First-principles data

r2SCAN run on RhAl (CsCl prototype) with Rh-for-Al substitution at the asymmetric (3 -4 0)/(2 -11 10) CSL boundary (Σ75, 52.2°), areal antisite concentration of 6.01 nm⁻², lowest-energy geometry obtained (remark: not checked against measurements; a lower structure may exist) finished: mean energy change per antisite atom on segregation from a substitutional site in bulk RhAl (negative if bound) = -0.93 eV